Computed values

Ir/Ru/Ir trilayer of fcc Ir(111) and hcp Ru(0001), the Ru being 7 atomic planes thick, listed from the bottom up, strained by up to 0.4%, close-packed rows parallel, the two leads twinned / DFT-r2SCAN (remark: an idealized interface) / net Bader charge per area of the lower Ir: -1.9 e/nm² / net Bader charge per area of the Ru: 3.7 e/nm² / net Bader charge per area of the upper Ir: -1.9 e/nm²